Simulation summary

BiCaCs (space group P4/nmm) (3 GPa) was studied in SG4, where its shear modulus (Hill average) equals 7.63 GPa, its Young's modulus (Hill average) equals 21.05 GPa, its elastic constant C11 equals 44.62 GPa, its elastic constant C12 equals 18.61 GPa and its elastic constant C13 equals 22.84 GPa. TaLiO$_2$ (space group R3m) was studied in DFT (PBEsol), where its shear modulus (Hill average) equals 89.65 GPa, its Young's modulus (Hill average) equals 228.4 GPa, its elastic constant C11 equals 475.4 GPa, its elastic constant C12 equals 111.4 GPa and its elastic constant C13 equals 37.08 GPa. Within rigid-ion Morse (force field), BaSr2O3 (space group C2/m) is found to have a shear modulus (Hill average) of 36.36 GPa, a Young's modulus (Hill average) of 92.63 GPa, a highest zone-centre vibration of the computed cell of 449.1 cm⁻¹, an energy relative to the Immm order of -3.772 meV/atom, a Poisson's ratio (Hill average) of 0.274 and a longitudinal speed of sound in a polycrystal of 4.618 km/s. Within MACE-MPA-0 (machine-learned potential), Al$_2$Co$_5$Mo (space group R$\bar{3}$m) is found to have a shear modulus (Hill average) of 37.91 GPa, a Young's modulus (Hill average) of 107.5 GPa, an elastic constant C11 of 321.4 GPa, an elastic constant C12 of 177.9 GPa, an elastic constant C13 of 144.6 GPa and an elastic constant C33 of 366.2 GPa. Within PET-OMAD-S (machine-learned potential), Cd$_2$PdPt$_3$Y$_2$ (space group P3m1) is found to have a shear modulus (Hill average) of 36.88 GPa, a Young's modulus (Hill average) of 100.5 GPa, an elastic constant C11 of 177.7 GPa, an elastic constant C12 of 112.7 GPa, an elastic constant C13 of 84.13 GPa and an elastic constant C33 of 185.3 GPa. Within r2SCAN+rVV10, SiSb4Se7 (space group P-3m1) (on the lattice of SiBi4Se7) is found to have a shear modulus (Hill average) of 17.71 GPa, a Young's modulus (Hill average) of 41.90 GPa, an elastic constant C11 of 79.14 GPa, an elastic constant C12 of 16.77 GPa and an elastic constant C13 of 8.70 GPa. AgZrSi (space group I4/mmm) was studied in MACE-MPA-0 (machine-learned potential), where its shear modulus (Hill average) equals 64.37 GPa, its Young's modulus (Hill average) equals 163.5 GPa, its elastic constant C11 equals 188.6 GPa, its elastic constant C12 equals 114.4 GPa, its elastic constant C13 equals 65.09 GPa and its elastic constant C33 equals 203.5 GPa. Ni$_5$Co$_2$Ru$_5$ (space group C2/m) was studied in PET-OMat-S (machine-learned potential), where its shear modulus (Hill average) equals 107.0 GPa, its Young's modulus (Hill average) equals 275.9 GPa, its Poisson's ratio (Hill average) equals 0.289, its longitudinal speed of sound in a polycrystal equals 5.849 km/s, its transverse speed of sound in a polycrystal equals 3.185 km/s and its elastic Debye temperature equals 461.7 K. Within SevenNet-0 (machine-learned potential), CdHg3Zn4Se8 (space group P3m1) is found to have a shear modulus (Hill average) of 14.15 GPa, a Young's modulus (Hill average) of 38.65 GPa, an elastic constant C11 of 66.23 GPa, an elastic constant C12 of 39.69 GPa, an elastic constant C13 of 33.93 GPa and an elastic constant C33 of 83.09 GPa. Within PET-OMAD-S (machine-learned potential), TlGeSbBr6 (space group P312) is found to have a shear modulus (Hill average) of 4.96 GPa, a Young's modulus (Hill average) of 13.46 GPa, an elastic constant C11 of 27.25 GPa, an elastic constant C12 of 17.15 GPa, an elastic constant C13 of 12.04 GPa and an elastic constant C33 of 15.08 GPa. CoAl4Ni2Cu (space group P4mm) was studied in PET-OMat-S (machine-learned potential), where its shear modulus (Hill average) equals 69.91 GPa, its Young's modulus (Hill average) equals 181.1 GPa, its elastic constant C11 equals 192.2 GPa, its elastic constant C12 equals 128.7 GPa, its elastic constant C13 equals 123.7 GPa and its elastic constant C33 equals 192.1 GPa. RuScCa$_2$O$_6$ (space group C2/m) was studied in MACE-MPA-0 (machine-learned potential), where its shear modulus (Hill average) equals 62.70 GPa, its Young's modulus (Hill average) equals 165.1 GPa, its Poisson's ratio (Hill average) equals 0.316, its longitudinal speed of sound in a polycrystal equals 7.334 km/s, its transverse speed of sound in a polycrystal equals 3.801 km/s and its elastic Debye temperature equals 548.3 K. Within MACE-MPA-0 (machine-learned potential), SnIn$_2$Cu$_2$Sb (space group R3m) (same cell size and shape as Au$_2$In$_2$SnSb) is found to have a shear modulus (Hill average) of 8.93 GPa, a Young's modulus (Hill average) of 24.37 GPa, an elastic constant C11 of 40.62 GPa, an elastic constant C12 of 21.78 GPa, an elastic constant C13 of 25.96 GPa and an elastic constant C33 of 42.76 GPa. TiS$_2$ (space group P4$_2$/nmc) was studied in DFT-LDA, where its shear modulus (Hill average) equals 12.86 GPa, its Young's modulus (Hill average) equals 33.46 GPa, its elastic constant C11 equals 72.31 GPa, its elastic constant C12 equals 11.44 GPa and its elastic constant C13 equals 14.82 GPa. Co$_3$CrTe$_4$ (space group P$\bar{4}$3m) was studied in MACE-MPA-0 (machine-learned potential), where its shear modulus (Hill average) equals 20.94 GPa, its Young's modulus (Hill average) equals 52.11 GPa, its elastic constant C11 equals 59.30 GPa, its elastic constant C12 equals 21.24 GPa, its elastic constant C44 equals 22.33 GPa and its Poisson's ratio (Hill average) equals 0.244. Within MACE-MPA-0 (machine-learned potential), TiMoSi2C4 (space group P3m1) is found to have a shear modulus (Hill average) of 78.25 GPa, a Young's modulus (Hill average) of 204.2 GPa, an elastic constant C11 of 319.0 GPa, an elastic constant C12 of 112.9 GPa, an elastic constant C13 of 127.6 GPa and an elastic constant C33 of 215.4 GPa. Within SevenNet-0+D3(BJ) (machine-learned potential), C5H4F2OS2 (space group C2/c) is found to have a shear modulus (Hill average) of 4.22 GPa, a Young's modulus (Hill average) of 11.27 GPa and a Poisson's ratio (Hill average) of 0.334. Fe2Au5Si (space group Pbam) (on the lattice of Fe2Rh5Si) was studied in MACE-MPA-0 (machine-learned potential), where its shear modulus (Hill average) equals 43.14 GPa, its Young's modulus (Hill average) equals 123.2 GPa, its Poisson's ratio (Hill average) equals 0.428, its longitudinal speed of sound in a polycrystal equals 4.461 km/s, its transverse speed of sound in a polycrystal equals 1.586 km/s and its elastic Debye temperature equals 224.7 K. Within SevenNet-0 (machine-learned potential), Pt$_4$Ca$_5$ (space group C2/m) is found to have a shear modulus (Hill average) of 16.25 GPa, a Young's modulus (Hill average) of 44.60 GPa, a Poisson's ratio (Hill average) of 0.372, a longitudinal speed of sound in a polycrystal of 3.280 km/s, a transverse speed of sound in a polycrystal of 1.479 km/s and an elastic Debye temperature of 171.3 K. Cu$_3$PtCo$_3$ (space group Imm2) was studied in PET-OMat-S (machine-learned potential), where its shear modulus (Hill average) equals 60.67 GPa, its Young's modulus (Hill average) equals 163.1 GPa, its Poisson's ratio (Hill average) equals 0.344, its longitudinal speed of sound in a polycrystal equals 4.803 km/s, its transverse speed of sound in a polycrystal equals 2.343 km/s and its elastic Debye temperature equals 341.6 K. Zn$_3$Ni$_4$Mg (space group P4/mmm) was studied in MACE-MPA-0 (machine-learned potential), where its shear modulus (Hill average) equals 49.81 GPa, its Young's modulus (Hill average) equals 132.1 GPa, its elastic constant C11 equals 185.9 GPa, its elastic constant C12 equals 73.60 GPa, its elastic constant C13 equals 118.7 GPa and its elastic constant C33 equals 141.3 GPa. Within PET-OMAD-S (machine-learned potential), Ti5Ir (space group Cmmm) is found to have a shear modulus (Hill average) of 37.35 GPa, a Young's modulus (Hill average) of 102.6 GPa, an energy relative to the C2/m structure of 3.94 meV/atom, a Poisson's ratio (Hill average) of 0.373, a longitudinal speed of sound in a polycrystal of 4.882 km/s and a transverse speed of sound in a polycrystal of 2.198 km/s. MgHgS2 (space group Pmc21) was studied in SevenNet-l3i5 (machine-learned potential), where its shear modulus (Hill average) equals 15.67 GPa, its Young's modulus (Hill average) equals 42.30 GPa, its Poisson's ratio (Hill average) equals 0.349, its longitudinal speed of sound in a polycrystal equals 3.760 km/s, its transverse speed of sound in a polycrystal equals 1.809 km/s and its elastic Debye temperature equals 206.9 K. BaLaNiSbO6 (space group Cm) was studied in CHGNet 0.3.0 (machine-learned potential), where its shear modulus (Hill average) equals 44.92 GPa, its Young's modulus (Hill average) equals 121.4 GPa, its Poisson's ratio (Hill average) equals 0.351, its longitudinal speed of sound in a polycrystal equals 5.364 km/s, its transverse speed of sound in a polycrystal equals 2.568 km/s and its elastic Debye temperature equals 361.3 K.